Within ωB97M-V//r²SCAN+rVV10, the reaction Hf-O-H* + SiH3(NiPr2) → Hf-O-SiH3* + HNiPr2 (next cycle's ligand exchange; following O-H* + HfCl4 → O-HfCl3* + HCl and then O-HfCl3* + H2O → O-HfCl2(OH)* + HCl and then O-HfCl2(OH)* + H2O → O-HfCl(OH)2* + HCl and then O-HfCl(OH)2* + H2O → O-Hf(OH)3* + HCl; the grafted Hf is bonded to one O and one OH of the surface) on α-cristobalite SiO₂(101) with 4.9 single Si-OH groups per nm² (1.63 nm² cell) (remark: r2SCAN+rVV10 missed its lab check on barriers) is found to have an activation barrier (from the adsorbed state) of 0.41 eV, a transition-state energy (relative to the separated reactants) of -0.43 eV, a reverse barrier (from the adsorbed products) of 1.09 eV and an overall barrier (largest rise from any state to a later one, desorption included) of 0.78 eV.